{"compound": "α-cristobalite SiO2(101) with 4.9 single silanols per nm²", "system": "reaction O-H* + SiH2I2 → O-SiH2I* + HI (first ligand exchange), 1.63 nm² cell", "method": "ωB97M-V//r2SCAN+rVV10 with a CCSD(T) cluster correction", "remark": "not checked against measurements", "adsorption energy before reaction (negative if bound) [eV]": -0.54, "reaction energy (from the separated reactants to the separated products) [eV]": -0.47, "reaction energy (from the separated reactants to the adsorbed products, before desorption) [eV]": -0.74, "desorption energy of the gaseous product [eV]": 0.27}
{"compound": "Cl-covered Si(111)", "system": "reaction GeCl2(g) + Cl* → GeCl3* (insertion in a surface bond) at a surface Si atom, 1.15 nm² cell", "method": "HSE06-D3(BJ)//r2SCAN+rVV10", "remark": "not checked against measurements", "adsorption energy before reaction (negative if bound) [eV]": -0.39, "reaction energy (from the separated reactants to the product) [eV]": 0.30}
{"compound": "Si0.5Ge0.5(100) (2×1) reconstruction with one F on each atom of the dimers", "system": "etch step (*Si)GeF3 + H(g) → *Si• + GeHF3(g) (H• breaking the last Ge-Si back bond, from the Ge side; once the site has reacted with 2 F2), at a site where one Ge atom starts bonded to F at 1.70, F at 1.74, F at 1.75, Si at 2.38 Å, 1.22 nm² cell", "method": "rev-vdW-DF2//r2SCAN+rVV10", "remark": "not checked against measurements; one random arrangement of the alloy", "adsorption energy before reaction (negative if bound) [eV]": -0.04, "reaction energy (from the separated reactants to the separated products) [eV]": -1.43}
{"compound": "β-Si3N4(0001) with 6.0 NH2 and 6.0 NH per nm²", "system": "etch step (*N)2Si(OH)2 + HCOOH(g) → (*N)Si(OCHO)(OH)2 + *NH (HCOOH breaking the Si-N back bond; once the site has reacted with 1 H2O; the site also has a dative bond to *NH2), 1.50 nm² cell", "method": "HSE06-D3(BJ)//r2SCAN+rVV10", "remark": "not checked against measurements", "adsorption energy before reaction (negative if bound) [eV]": -0.74, "reaction energy (from the separated reactants to the product) [eV]": -0.82}
{"compound": "(110) surface of germanium with every outermost atom terminated by a single hydrogen atom", "system": "etch step (*Ge)(*GeH)GeF2 + HCl(g) → (*Ge)GeClF2 + *GeH2 (HCl breaking the Ge-Ge chain bond; once the site has reacted with 1 HF), 1.36 nm² cell", "method": "HSE06-D3(BJ)//r2SCAN+rVV10", "remark": "not checked against measurements", "adsorption energy before reaction (negative if bound) [eV]": -0.30, "reaction energy (from the separated reactants to the product) [eV]": 0.40, "reaction energy (from the separated reactants to the product, at the best site found) [eV]": 0.11}
{"compound": "fluorinated (111)-oriented bixbyite In2O3 surface with 3.4 × 10¹⁴ bridging F atoms/cm²", "system": "etch step *InF2 + HF(g) → *InF2-F + H (on 1 O) (HF splitting its H-F bond), 1.78 nm² cell", "method": "r2SCAN+rVV10", "remark": "not checked against measurements", "adsorption energy before reaction (negative if bound) [eV]": -1.12, "reaction energy (from the separated reactants to the product) [eV]": -1.12}